Calculated properties

[hybrid DFT (HSE06)] rhombohedral Ge₃C in R3m, rhombohedral, uniaxially strained by -2.25% along [112̄0], zero transverse strain: computed band gap = 0.0 eV
[HSE06+D3(BJ)] InGaS2Se in Cmc21, -2.25% uniaxial strain along [010], other dimensions held: computed band gap = 2.4 eV